Calculated properties

Within PBE, an atomically thin sheet of Bi3SbTe6 (ε_biax = +1.2% in plane) is found to have an electron affinity of 4.48 eV.

Within LDA, ordered In0.6Ga0.4P0.6As0.4 (Imm2, No. 44) (under biaxial strain of +1.5% in the (010) plane) is found to have an energy relative to the unstrained cell of 4.730 meV/atom and a mean in-plane stress, positive in tension of 2.115 GPa.

Al4N3P (P-6m2) was studied in LDA (remark: doubtful: it relaxed to a cell whose proportions differ from the given one's by over 8%), where its formation energy equals -0.36 eV/atom.

Within r²SCAN, rutile TiO2 (P42/mnm) (+0.5% biaxial strain in the (001) plane) is found to have an energy relative to the unstrained cell of 0.612 meV/atom and a mean in-plane stress, positive in tension of 1.881 GPa.

Within PBE+U, RbPtCrF7 (Cmcm, No. 63) is found to have a lattice constant a of 6.417 Å, a lattice constant b of 12.29 Å and a lattice constant c of 7.949 Å.

Within r²SCAN, ordered MoS1.5Se0.5 (P3m1, No. 156) (strained +3.6% in shear between [11-20] and [0001]) (remark: doubtful) is found to have an electron effective mass of 0.56 m_e.

An atomically thin sheet of ordered W0.5Mo0.5S2 (ε_biax = +2% in plane) was studied in r²SCAN, where its electron affinity equals 4.59 eV.

Within PBEsol, Li2NbAsO6 (R3, No. 146) is found to have a density of 4.499 g/cm³, a mean distance to the nearest neighbour of 1.899 Å, a lattice constant a of 5.042 Å, a lattice constant c of 13.97 Å and a mean distance from the As site to its 6 nearest neighbours of 1.856 Å.

Within PET-MAD-S 1.6 (machine-learned potential), Mg4GaSb (R-3m) is found to have an elastic constant C44 of 31.13 GPa.

Within PBE, cubic lead titanate (Pm-3m, No. 221) (at 16 GPa) is found to have a lattice constant a of 3.865 Å, a density of 8.714 g/cm³, a mean distance to the nearest neighbour of 2.093 Å, a shortest distance from O to its first shell of neighbours of 1.933 Å, a longest distance from O to its first shell of neighbours of 1.933 Å and a change in volume of -7.500 %. In experiments on PbTiO3 (P4mm) at ambient pressure, the density is 7.9 g/cm³ (single crystal). In experiments on PbTiO3 (cubic perovskite, Pm-3m) at ambient pressure, a = 3.96 Å.

W2MoReS8 (Imm2, No. 44) (-3.6% [100] uniaxial strain) was studied in optB88-vdW, where its density of states within about 0.4 eV of the Fermi level equals 0.211 states/eV per atom, its energy relative to the unstrained cell equals 13.30 meV/atom and its uniaxial stress, positive in tension equals -7.044 GPa.

Within PBEsol, In2GeSiO7 (Cm, No. 8) (under biaxial strain of -1% in the (010) plane) is found to have an energy relative to the unstrained cell of 1.276 meV/atom and a mean in-plane stress, positive in tension of -1.612 GPa.

HfZr3O8 (P1) was studied in HSE06@PBE, where its calculated smallest direct gap equals 5.656 eV.

Within PBE0, NaScTe2 (I4/mcm, No. 140) (at 1 GPa) is found to have a calculated smallest direct gap of 2.371 eV.

PbSb2O6-type strontium metaantimonate (P-31m, No. 162) was studied in PBEsol, where its electron effective mass equals 0.40 m_e.

Within PBEsol, InGa3O6 (R3) (remark: doubtful) is found to have a hole mass (harmonic mean over directions) of 1.520 m_e.

Cs4ZrSnI12 (R-3m, No. 166) (under biaxial strain of +1.5% in the (11-20) plane) was studied in PBE, where its lattice constant c equals 42.21 Å, its density equals 4.230 g/cm³, its mean distance to the nearest neighbour equals 3.193 Å, its shortest distance from Sn to its first shell of neighbours equals 2.910 Å, its longest distance from Sn to its first shell of neighbours equals 2.917 Å and its strain normal to the (11-20) plane equals -0.913 %.

Within PET-OMat-S (machine-learned potential), CoPdSi2Ge2 (R-3m, No. 166) is found to have a bulk modulus of 118 GPa.

InAl2As3 (C222, No. 21) was studied in MACE-MPA-0+D3(BJ) (machine-learned potential), where its elastic Debye temperature equals 291.2 K.

ordered Na0.5Li0.5SbSe2 (Pmm2, No. 25) (+2% [001] uniaxial strain) was studied in r²SCAN (remark: doubtful), where its electron effective mass equals 0.06 m_e.

BaCaNI (Pmm2, No. 25) was studied in PBEsol, where its volume equals 32.5 Å³/atom.

zinc-blende SiGe (F-43m) (-0.75% biaxial strain in the (001) plane) was studied in PET-OMAD-S (machine-learned potential), where its lowest optical phonon at the zone centre (negative if imaginary) equals 405.8 cm⁻¹.

Within vdW-DF, layered perovskite Sr2MoO4 (I4/mmm) is found to have a density of states within about 0.2 eV of the Fermi level of 0.353 states/eV per atom.

NiBi2SnO6 (Cm, No. 8) was studied in PBEsol (remark: not the ground state), where its density of states within about 0.2 eV of the Fermi level equals 0.059 states/eV per atom, its spin polarisation near the Fermi level equals -9.76 % and its largest spin moment on one atom equals 1.525 μB.